Simulation summary

amorphous GaZnO_x (Ga/Zn = 2/1), O atom (bonded to 3 Ga; 3.34 Å from the defect) at an O vacancy holding one H (charge -1; as H on metal; the missing O was bonded to 2 Ga and 2 Zn; nearest metals Ga at 1.6 Å, Ga at 2.1 Å, Zn at 2.4 Å, Zn at 3.3 Å and Zn at 3.4 Å) by DFT (r2SCAN) (remark: such values missed their lab check; a learned potential made the glass; metals trap two of the electrons; includes a lasting rearrangement of the glass) → ¹⁷O NMR quadrupolar coupling parameter C_Q 4.83 MHz, electric field gradient asymmetry parameter 0.28
amorphous In-Ga oxide (In:Ga = 3:1), O atom (bonded to 3 In and 1 Ga; to 2 In and 1 Ga without the defect; 3.79 Å from the defect) at an O vacancy holding one H (charge +1; as H on metal; the missing O was bonded to 3 In and 1 Ga; nearest metals In at 2.1 Å, Ga at 2.2 Å, In at 2.2 Å, In at 2.5 Å and In at 3.4 Å) by HSE06 on r²SCAN geometries (remark: such values missed their lab check; a learned potential made the glass; the sign means little, as η is near 1) → ¹⁷O NMR quadrupolar coupling parameter C_Q -3.52 MHz
amorphous GaZnO_x (Ga/Zn = 5/1), O atom (bonded to 3 Ga; 2.34 Å from the defect) at an O vacancy (charge +2; the missing O was bonded to 3 Ga; nearest metals Ga at 2.2 Å, Ga at 2.4 Å, Ga at 2.5 Å, Ga at 2.5 Å and Ga at 2.8 Å) by HSE06 on r²SCAN geometries (remark: such values missed their lab check; a learned potential made the glass; includes a lasting rearrangement of the glass) → ¹⁷O NMR quadrupolar coupling parameter C_Q 6.69 MHz
amorphous InGaO_x (In/Ga = 1/2), O atom (bonded to 1 In and 2 Ga; 2.90 Å from the defect) (the lower in coupling of 2 such) at an O vacancy holding two H (charge 0; as two H on metals; the missing O was bonded to 2 In and 1 Ga; nearest metals Ga at 1.9 Å, Ga at 2.7 Å, In at 2.9 Å, Ga at 3.2 Å and In at 3.3 Å) by LAK on r²SCAN geometries (remark: such values missed their lab check; a learned potential made the glass) → ¹⁷O NMR quadrupolar coupling parameter C_Q 4.19 MHz
amorphous InZnO_x (In/Zn = 5/1), O atom (bonded to 4 In at 2.10 to 2.55 Å), quenched structure 3, no defects by DFT (r2SCAN) (remark: such values missed their lab check; a learned potential made the glass) → ¹⁷O NMR quadrupolar coupling parameter C_Q 2.96 MHz, electric field gradient asymmetry parameter 0.24
amorphous oxide with a metal composition of In:Ga:Zn = 2:1:1, O atom (bonded to 3 In and 1 Ga at 1.92 to 2.39 Å), quenched structure 8, no defects by DFT (r2SCAN) (remark: such values missed their lab check; a learned potential made the glass) → ¹⁷O NMR quadrupolar coupling parameter C_Q 2.65 MHz, electric field gradient asymmetry parameter 0.52
amorphous oxide with a metal composition of In:Ga:Zn = 3:2:1, O atom (bonded to 2 In and 1 Ga; 3.22 Å from the defect) at an O vacancy holding two H (charge +2; as one H on metal and a hydroxyl; the missing O was bonded to 2 In, 1 Ga and 1 Zn; nearest metals Zn at 1.8 Å, Ga at 1.9 Å, In at 2.8 Å, In at 2.8 Å and In at 3.2 Å) by DFT (r2SCAN) (remark: such values missed their lab check; a learned potential made the glass) → ¹⁷O NMR quadrupolar coupling parameter C_Q 4.97 MHz, electric field gradient asymmetry parameter 0.32
amorphous oxide with a metal composition of In:Ga:Zn = 3:1:1, O atom (bonded to 3 In; to 4 In without the defect; 1.47 Å from the defect) at an O vacancy (charge +2; the missing O was bonded to 4 In; nearest metals In at 2.2 Å, In at 2.5 Å, In at 2.6 Å, In at 2.7 Å and In at 3.1 Å) by HSE06 on r²SCAN geometries (remark: such values missed their lab check; a learned potential made the glass) → ¹⁷O NMR quadrupolar coupling parameter C_Q -2.65 MHz
amorphous In-Ga oxide (In:Ga = 1:5), O atom (bonded to 3 Ga; 3.31 Å from the defect) at an O vacancy with one H 3.0 Å away (charge -1; as H on metal; the missing O was bonded to 3 Ga; the metals nearest to the vacant site are Ga at 1.4 Å, Ga at 1.7 Å, Ga at 2.2 Å, Ga at 3.5 Å and Ga at 3.5 Å) by HSE06 on r²SCAN geometries (remark: such values missed their lab check; a learned potential made the glass; metals trap two of the electrons, and in HSE06 such forms are almost never as stable as charge +1; includes a lasting rearrangement of the glass) → ¹⁷O NMR quadrupolar coupling parameter C_Q 6.30 MHz
amorphous oxide with a metal composition of In:Ga:Zn = 1:4:1, O atom (bonded to 1 Ga and 3 Zn; 2.85 Å from the defect) at interstitial H (charge -1; as a hydroxyl; nearest metals Ga at 2.4 Å, Ga at 2.5 Å, Ga at 2.6 Å, Ga at 3.0 Å and In at 3.1 Å) by LAK on r²SCAN geometries (remark: such values missed their lab check; a learned potential made the glass; metals trap two of the electrons, and in HSE06 such forms are almost never as stable as charge +1) → ¹⁷O NMR quadrupolar coupling parameter C_Q -3.40 MHz
amorphous In-Ga-Zn oxide (In:Ga:Zn = 2:1:2), O atom (bonded to 2 In and 2 Ga at 1.84 to 2.23 Å), defect-free, quenched sample 6 by HSE06 on r²SCAN geometries (remark: such values missed their lab check; a learned potential made the glass) → ¹⁷O NMR quadrupolar coupling parameter C_Q 2.47 MHz
amorphous oxide with a metal composition of In:Ga:Zn = 5:1:6, O atom (bonded to 2 In and 2 Zn at 1.99 to 2.20 Å), quenched structure 7, no defects by HSE06 on r²SCAN geometries (remark: such values missed their lab check; a learned potential made the glass) → ¹⁷O NMR quadrupolar coupling parameter C_Q 2.26 MHz
non-crystalline Ga2O3, O atom (bonded to 4 Ga at 1.87 to 2.18 Å), quenched structure 8, no defects by HSE06 on r²SCAN geometries (remark: such values missed their lab check; a learned potential made the glass) → ¹⁷O NMR quadrupolar coupling parameter C_Q 3.03 MHz
amorphous oxide with a metal composition of In:Ga:Zn = 1:2:1, O atom (bonded to 2 Ga and 1 Zn at 1.82 to 1.96 Å), quenched structure 5, no defects by HSE06 on r²SCAN geometries (remark: such values missed their lab check; a learned potential made the glass; the sign means little, as η is near 1) → ¹⁷O NMR quadrupolar coupling parameter C_Q -4.43 MHz
amorphous In-Ga oxide (In:Ga = 2:1), O atom (bonded to 2 In and 1 Ga; 3.17 Å from the defect) at an O vacancy holding one H (charge -1; as H on metal; the missing O was bonded to 1 In and 2 Ga; nearest metals Ga at 1.7 Å, Ga at 1.9 Å, In at 1.9 Å, In at 3.2 Å and In at 3.3 Å) by LAK on r²SCAN geometries (remark: such values missed their lab check; a learned potential made the glass; it may ionize in a larger cell; metals trap two of the electrons, and in HSE06 such forms are almost never as stable as charge +1; the sign means little, as η is near 1) → ¹⁷O NMR quadrupolar coupling parameter C_Q -4.24 MHz
amorphous oxide with a metal composition of In:Ga:Zn = 3:1:2, O atom (bonded to 2 In, 1 Ga and 1 Zn; 3.25 Å from the defect) at interstitial H (charge -1; as a hydroxyl; nearest metals Zn at 2.6 Å, In at 2.8 Å, Ga at 2.8 Å, In at 2.8 Å and Zn at 2.9 Å) by LAK on r²SCAN geometries (remark: such values missed their lab check; a learned potential made the glass; it may ionize in a larger cell; metals trap two of the electrons, and in HSE06 such forms are almost never as stable as charge +1) → ¹⁷O NMR quadrupolar coupling parameter C_Q 1.05 MHz